| formula | system | method | remark | O 1s core-level binding energy shift relative to the O average in the defect-free film [eV] |
|---|---|---|---|---|
| non-crystalline Ga₂O₃ | O atom (of a hydroxyl; neighbours Ga at 1.88 Å (which has 5 O), Ga at 2.08 Å (6 O); H at 0.968 Å; 0.97 Å from the defect) at interstitial H (charge -1; as a hydroxyl; nearest metals Ga at 2.4 Å, Ga at 2.4 Å, Ga at 2.8 Å, Ga at 3.2 Å and Ga at 3.4 Å) | HSE06 ΔSCF on r2SCAN geometries | a learned potential made the glass; metals trap two of the electrons, and in HSE06 such forms are almost never as stable as charge +1; includes a lasting rearrangement of the glass; without the cell's charged background, about 0.2 eV higher per unit of positive charge | 0.87 |